{"formula": "4H-SiC", "case": "Ni replacing Si, 4H polytype, hexagonal (h) Si site, charge -1, 3 unpaired electrons, no free-carrier scattering, 1e20 defects/cm³", "xc": "HSE06 (partly with r²SCAN force constants) + T-matrix and Boltzmann transport", "remark": "the same calculation in r2SCAN missed its lab check on dopants that give free carriers; the defect's scattering is probably a little low; leaves out scattering by the defect's spin or reorientation; from a small supercell, whose images affect the defect strongly", "300 K lattice thermal conductivity k⊥c [W/mK]": 244, "lattice contribution to the thermal conductivity in the c direction at 300 K [W/mK]": 215}
{"formula": "zinc-blende Ge0.5Si0.5", "sg": "No. 216", "case": "Br replacing Ge, ordered model, charge +1, no free-carrier scattering", "xc": "PBEsol (partly with r²SCAN force constants) + T-matrix and Boltzmann transport", "remark": "the same calculation in r2SCAN missed its lab check on dopants that give free carriers; rough, as its electronic state depends on the k-points; the real, disordered material conducts heat much less well", "lattice thermal conductivity κL (300 K, 1e17 defects/cm³) [W/mK]": 107, "κph (T = 300 K, n_def = 1 × 10¹⁸ cm⁻³) [W/mK]": 98.4, "κL at 300 K with 1 × 10¹⁹ defects/cm³ [W/mK]": 70.7, "300 K lattice thermal conductivity at a defect density of 1E20 cm-3 [W/mK]": 33.2, "phononic thermal conductivity at 300 K with 1 × 10²¹ defects per cubic centimetre [W/mK]": 11.7}